At the r²SCAN with half a core hole level, an O atom (neighbours Ga at 1.84 Å (which has 4 O), Ga at 2.09 Å (5 O), Zn at 2.25 Å (5 O), In at 2.25 Å (6 O)) in amorphous InGaZnO<sub>4</sub> (quenched sample no. 1, free of defects, convolved with a 1 eV broadening function, energies calibrated on the observed peak of ZnO) (remark: such values missed their lab check; a learned potential made the glass) shows an O K-edge absorption onset at a cross section of 0.25 Mb of 532.15 eV, an O K-edge XAS centroid (528–548 eV) of 538.66 eV, a 1st peak energy in O K-XANES (of 2 peaks) of 533.6 eV and an O K-edge photoabsorption peak location (no. 2 of 2) of 540.1 eV. According to LAK with a full core hole on r²SCAN geometries, an O atom (neighbours In at 2.14 Å (which has 5 O), In at 2.18 Å (6 O), In at 2.29 Å (4 O), In at 2.34 Å (6 O); 2.76 Å from the defect) at an O vacancy (charge 0; the missing O was bonded to 3 In; nearest metals In at 1.7 Å, In at 2.0 Å, In at 2.1 Å, In at 3.7 Å and In at 3.7 Å) in amorphous ternary oxide containing indium and gallium in a mole ratio of 3 to 1 (broadened by 1 eV, energy scale aligned to the experimental peak of ZnO) (remark: such values missed their lab check; a learned potential made the glass; the structure isn't a minimum in HSE06; it may ionize in a larger cell) has an O K-edge absorption onset at a cross section of 0.25 Mb of 531.16 eV, an O K-edge XAS centroid (528–548 eV) of 537.62 eV, a 1st peak energy in O K-XANES (of 3 peaks) of 533.3 eV, an O K-edge photoabsorption peak location (no. 2 of 3) of 535.3 eV and an O K-edge absorption peak energy (3rd of 3 peaks) of 537.3 eV.